DFT results

When monoclinic Cu₂O [P2₁/m, monoclinic] is calculated with r2SCAN+U+rVV10, the magnetization M is 0.00 μB/atom.
When a H interstitial defect (Hᵢ) in 4H-GaSb [P6₃mc, hexagonal] is calculated with DFT-r2SCAN, the binding energy E_b of one inserted H atom is -1.58 eV, the effective volume of one added hydrogen atom is 19.2 Å3 and the change in total cell magnetisation on addition of one hydrogen atom is 0.00 μB.
When the (0001) surface of β-InSe [P6₃/mmc, hexagonal] is calculated with r2SCAN+rVV10, the surface energy is 0.13 J/m².
We ran DFT-r2SCAN on the (100) surface of rock-salt LaP [Fm-3m, cubic] and found that its surface energy is 0.66 J/m².